Compound	Case	Theory	Remark	Result
Q³ α-cristobalite SiO2(101) surface (4.9 SiOH nm⁻²)	band of the O-H stretch of hydrogen-bonded OH bonded to Si (one mode per cell) at the reacting site after the step O-HfCl3* + H2O → O-HfCl2(OH)* + HCl (earlier: HfCl4 binds at O-H and loses Cl as HCl), 1.6 nm² cell	r2SCAN+rVV10	the product may have lower forms	mean length of the stretching bonds 0.979 Å; Cartesian force constant between the bond's two atoms (along the bond) 40.9 eV/Å²; hydrogen-bond length from H to O 1.76 Å
Si(110) slab with H atoms on the remaining surface sites	band of the Si-H stretch of SiH bonded to two Cl and Ge (one mode per cell) at the reacting site after the step SiH2Cl2(g) → SiHCl2* + H* (at two bonded surface atoms (bare Ge and bare Ge)), 1.3 nm² cell	r2SCAN+rVV10	the product may have lower forms	mean length of the stretching bonds 1.474 Å; Cartesian force constant between the bond's two atoms (along the bond) 17.7 eV/Å²